{"compound": "low-density a-InGaZnO4 (ρ = 5.24 g/cm³)", "system": "O atom (bonded to 2 In and 2 Zn at 1.88 to 2.27 Å), melt-quench model no. 5, without defects", "method": "r2SCAN", "remark": "such values missed their lab check; a learned potential made the glass", "nuclear quadrupole coupling constant C_Q of ¹⁷O [MHz]": -0.72, "EFG asymmetry parameter η": 0.88}